First-principles data

Na3ScSb2Se6 (C2/m) by r2SCAN+rVV10 shifted to the HSE06 gap → n(0) 3.14, ion-clamped dielectric constant 9.89, refractive index at 589 nm 4.31, birefringence in the long-wavelength limit 0.499, birefringence (λ = 589 nm) 1.555, photon energy at which the direct absorption coefficient reaches 1 μm⁻¹ 2.15 eV
Co$_{9}$FeO$_{20}$ (P$\bar{1}$) by r2SCAN+U+rVV10 → bulk modulus 78 GPa
BaBi$_{3}$ (C2/m) by r2SCAN+rVV10 → elastic stiffness C44 13.1 GPa, elastic stiffness C55 20.5 GPa, elastic stiffness C66 22.3 GPa, elastic stiffness C15 3.8 GPa, elastic stiffness C25 -2.5 GPa, elastic stiffness C35 1.3 GPa
LiCoPdO$_{4}$ (Imma) by r2SCAN+U → dE_g/dP 3.4 meV/GPa, calculated derivative of the band gap with respect to ln V -0.49 eV, calculated dE_g^dir/d ln V -0.49 eV, K 146 GPa
Sc$_{3}$RhInAl$_{2}$Ge$_{2}$ (Amm2) by DFT (r2SCAN) → average Sc Bader charge 1.52 e, average Rh Bader charge -3.04 e, average In Bader charge -0.19 e, average Al Bader charge 1.47 e, average Ge Bader charge -2.13 e
Sc$_{2}$GaSb (Cmcm) by DFT (r2SCAN) → spectral reflectance R(λ) at 450 nm 41 %, spectral reflectance R(λ) at 550 nm 48 %, spectral reflectance R(λ) at 633 nm 48 %, spectral reflectance R(λ) at 650 nm 48 %
Tl$_{2}$NiI$_{4}$Br$_{2}$ (C2/m) by hybrid DFT (HSE06) → max abs(m) in Ni atomic spheres 1.57 μ_B
CaPd$_{5}$Bi$_{2}$ (I4/mmm) by DFT (r2SCAN) → Fermi-level density of states g(E$_{F}$) in the presence of SOC 0.39 per eV per atom
europium(III) phosphate (P2$_{1}$/c) by DFT (r2SCAN) → elastic stiffness C46 -12.9 GPa
InTiTe$_{2}$ (R3m) by r2SCAN+rVV10 → minimum Ti–Te interatomic distance 2.81 Å, minimum In–Te interatomic distance 3.30 Å
Sr$_{2}$RhPdH$_{6}$ (I4/mmm) by DFT (r2SCAN) → E$_{form}$ -0.63 eV/atom
USCl3 (Imma) by r2SCAN+rVV10 shifted to the HSE06 gap → n(0) 2.15, ion-clamped dielectric constant 4.64, refractive index at 589 nm 2.34, birefringence in the long-wavelength limit 0.351, birefringence (λ = 589 nm) 0.501, photon energy at which the direct absorption coefficient reaches 1 μm⁻¹ 2.43 eV